DFT results

As measured, RuSi (phase not stated) has a formation enthalpy of -67 kJ/mol (298 K).
Q: What does r²SCANh give for FeSi-type RuSi in P213?
A: The formation energy is -0.78 eV/atom.

Q: What does r²SCAN+rVV10 give for HgV2O6 in Pbca?
A: The formation energy is -2.10 eV/atom.

Q: What does r2SCAN meta-GGA give for Ga1 Li3 N2 in Ia-3?
A: The formation energy is -0.66 eV/atom.

Task: estimate the r2SCAN meta-GGA result for B8 Mg1 Mo3 in C2/m.
Answer: formation energy -0.34 eV/atom

Task: estimate the r2SCAN meta-GGA result for InGa5(OH)6F12 in P-1 (no spin).
Answer: formation energy -2.21 eV/atom

Task: estimate the r2SCAN meta-GGA result for Ga3 In1 O16 Zn10 in P2/m.
Answer: formation energy -1.76 eV/atom

Q: What does HSE06 hybrid DFT give for Al3 Ga1 O6 in Cm?
A: The formation energy is -2.82 eV/atom.

Q: What does r2SCAN meta-GGA give for F3 Sn1 Tl1 in R3c?
A: The formation energy is -2.21 eV/atom.